Simulation summary

La2Y3LuO9 [P3m1], +1.6% biaxial strain in the (10-10) plane
functional: HSE06
theoretical bandgap energy: 5.57 eV

SiN [Pnnm]
functional: PBEsol
theoretical bandgap energy: 1.51 eV

LiAg2PSe4 [I-4, No. 82]
functional: SOGGA
theoretical bandgap energy: 0.90 eV

Mg2Cu4SiGeS6Se2 [Cm, No. 8], under 15 GPa pressure
functional: DSH
theoretical bandgap energy: 2.41 eV

Nb3Cu [P4/nmm]
functional: HSE06
theoretical bandgap energy: 0.00 eV

Ag3Al5 [Pmmm, No. 47], constrained to the Ag3Sn5 lattice
functional: r2SCAN
theoretical bandgap energy: 0.00 eV

WIn2OF5 [I4mm, No. 107], under 12 GPa pressure
functional: optPBE-vdW
theoretical bandgap energy: 0.00 eV

V2NbGe2 [P4/mbm]
functional: HSE06
theoretical bandgap energy: 0.00 eV

Mn2CuAu3 [Cmmm, No. 65]
functional: PBEsol
theoretical bandgap energy: 0.00 eV

Ti2Ta2Nb2C3 [C2/m, No. 12], (001) biaxial strain, ε = +0.75%
functional: rev-vdW-DF2
theoretical bandgap energy: 0.00 eV

Hf2Pt2S3Se5 [P3m1], at 4 GPa
functional: HSE06+D3(BJ)
theoretical bandgap energy: 0.18 eV

LiHfPd2 [Fm-3m, No. 225], constrained to the MgHfPd2 lattice
functional: HSE06
theoretical bandgap energy: 0.00 eV

LiRhSe2 [P-3m1, No. 164], under 4 GPa pressure
functional: rMGGAC
theoretical bandgap energy: 1.03 eV

Na2CdGeSe2Te2 [Fmm2]
functional: HSE06
theoretical bandgap energy: 0.94 eV

BaSrZr2O6 [Imm2], -1% uniaxial strain along [100]
functional: r2SCAN
theoretical bandgap energy: 4.03 eV

Lu2ZnNi2 [Immm]
functional: optPBE-vdW
theoretical bandgap energy: 0.00 eV